Calculated properties

According to RPBE at r2SCAN's lattice, Si on Ga's site next to a vacancy of Ga in zinc-blende GaP (F-43m) (charge 0, Cs symmetry) (remark: the ground state's spin is unsure) has a ⟨d(Si–P)⟩ (defect Si, 4 neighbors, 64-site cell, 1 k-point) of 2.287 Å.